Simulation summary

Neutral antisite titanium on the aluminum sublattice (TiAl) in hexagonal Ti2MoAlC2 in P6_3mc, #186 (48-atom cell) was studied in r2SCAN, where its average outward breathing displacement of the defect's nearest neighbours equals 0.017 Å and its max. displacement of host atoms equals 0.043 Å. Within r2SCAN, a neutral missing strontium atom (VSr) (18-fold site) in triclinic SrPt5Sb in P-1, #2 (42-atom cell) is found to have an average outward breathing displacement of the defect's nearest neighbours of -0.136 Å and a max. displacement of host atoms of 0.636 Å. Within r2SCAN, a neutral missing gallium atom (VGa) (site 1 of 2) in orthorhombic InGa2AlAs4 in Pmm2, #25 (32-atom cell) is found to have an average outward breathing displacement of the defect's nearest neighbours of -0.165 Å and a max. displacement of host atoms of 0.277 Å. Within r2SCAN, a neutral missing francium atom (VFr) in hexagonal FrNiBr3 in P6_3/mmc, #194 (30-atom cell) is found to have an average outward breathing displacement of the defect's nearest neighbours of 0.025 Å and a max. displacement of host atoms of 0.048 Å. Neutral antisite platinum on the lanthanum sublattice (PtLa) in rhombohedral LaPt4Zn2Al in R-3m, #166 (32-atom cell) was studied in r2SCAN, where its average outward breathing displacement of the defect's nearest neighbours equals -0.056 Å and its max. displacement of host atoms equals 0.095 Å. A neutral Sc-on-Ba antisite in BaSc2Pt2 in I4/mmm (25-atom cell) was studied in r2SCAN, where its average outward breathing displacement of the defect's nearest neighbours equals -0.069 Å and its max. displacement of host atoms equals 0.077 Å. Within r2SCAN, a neutral La vacancy in LaYCN2O2 in P3m1 (28-atom cell) is found to have an average outward breathing displacement of the defect's nearest neighbours of 0.218 Å and a max. displacement of host atoms of 0.310 Å. A neutral Pt-on-Rh antisite (site 1 of 2) in RuRh2Pt in I-4m2 (32-atom cell) was studied in r2SCAN, where its average outward breathing displacement of the defect's nearest neighbours equals 0.017 Å and its max. displacement of host atoms equals 0.019 Å. Within r2SCAN, a neutral missing zinc atom (VZn) (site 3 of 4) in trigonal CdHgZn4S6 in P3m1, #156 (36-atom cell) is found to have an average outward breathing displacement of the defect's nearest neighbours of -0.013 Å and a max. displacement of host atoms of 0.246 Å. A neutral Ge-on-Sn antisite (site 2 of 3) in SnGeSe2 in P3m1 (36-atom cell) was studied in r2SCAN, where its average outward breathing displacement of the defect's nearest neighbours equals -0.076 Å and its max. displacement of host atoms equals 0.121 Å. A neutral Ta vacancy (site 1 of 2) in Ta2W2S3Se5 in Pm (24-atom cell) was studied in r2SCAN+D3(BJ), where its average outward breathing displacement of the defect's nearest neighbours equals 0.076 Å and its max. displacement of host atoms equals 0.531 Å. Neutral antisite copper on the calcium sublattice (CuCa) in hexagonal Ca2Cu2PAs in P-6m2, #187 (24-atom cell) was studied in r2SCAN, where its average outward breathing displacement of the defect's nearest neighbours equals -0.020 Å and its max. displacement of host atoms equals 0.100 Å. Neutral antisite indium on the gallium sublattice (InGa) (site 2 of 2) in triclinic In2Ga2Al3P7 in P1, #1 (28-atom cell) was studied in r2SCAN, where its average outward breathing displacement of the defect's nearest neighbours equals 0.137 Å and its max. displacement of host atoms equals 0.157 Å. A neutral Te vacancy (site 2 of 3) in InTe in C2/m (36-atom cell) was studied in r2SCAN+D3(BJ), where its average outward breathing displacement of the defect's nearest neighbours equals -0.380 Å and its max. displacement of host atoms equals 0.484 Å. Neutral antisite tin on the niobium sublattice (Sn_Nb) (next to 6 Sn and 8 V) in trigonal Nb3V4Sn2 in P-3m1, #164 (36-atom cell) was studied in r2SCAN, where its average outward breathing displacement of the defect's nearest neighbours equals 0.031 Å and its max. displacement of host atoms equals 0.089 Å. Within HSE06, neutral antisite tellurium on the selenium sublattice (TeSe) (site 3 of 3) in rhombohedral Pb8Se5Te3 in R-3m, #166 (48-atom cell) is found to have an average outward breathing displacement of the defect's nearest neighbours of 0.104 Å and a max. displacement of host atoms of 0.105 Å. A neutral Nb-on-Ti antisite in TiNbCSn in P-3m1 (32-atom cell) was studied in r2SCAN, where its average outward breathing displacement of the defect's nearest neighbours equals 0.024 Å and its max. displacement of host atoms equals 0.024 Å. Neutral antisite iron on the vanadium sublattice (Fe_V) (site 2 of 3) in tetragonal V6MoFe in P4/mmm, #123 (32-atom cell) was studied in r2SCAN, where its average outward breathing displacement of the defect's nearest neighbours equals -0.029 Å and its max. displacement of host atoms equals 0.029 Å. A neutral missing iridium atom (VIr) (site 1 of 2) in tetragonal RuIr2Co in I-4m2, #119 (32-atom cell) was studied in r2SCAN, where its average outward breathing displacement of the defect's nearest neighbours equals -0.046 Å and its max. displacement of host atoms equals 0.060 Å. Neutral antisite zinc on the bismuth sublattice (ZnBi) in tetragonal Pd9ZnBi2 in P4/mmm, #123 (24-atom cell) was studied in r2SCAN, where its average outward breathing displacement of the defect's nearest neighbours equals -0.060 Å and its max. displacement of host atoms equals 0.135 Å. Neutral antisite calcium on the cobalt sublattice (CaCo) in monoclinic CaCoAsO4F in C2/c, #15 (32-atom cell) was studied in r2SCAN, where its average outward breathing displacement of the defect's nearest neighbours equals 0.157 Å and its max. displacement of host atoms equals 0.275 Å. Within r2SCAN, a neutral missing zinc atom (VZn) (site 2 of 4) in trigonal ScHf3Zn8 in P3m1, #156 (36-atom cell) is found to have an average outward breathing displacement of the defect's nearest neighbours of -0.042 Å and a max. displacement of host atoms of 0.100 Å. A neutral missing rubidium atom (VRb) in tetragonal RbNaO in P4/nmm, #129 (24-atom cell) was studied in r2SCAN, where its average outward breathing displacement of the defect's nearest neighbours equals -0.061 Å and its max. displacement of host atoms equals 0.222 Å. Within r2SCAN, a neutral missing scandium atom (VSc) in rhombohedral InScO3 in R3m, #160 (35-atom cell) is found to have an average outward breathing displacement of the defect's nearest neighbours of 0.069 Å and a max. displacement of host atoms of 0.111 Å.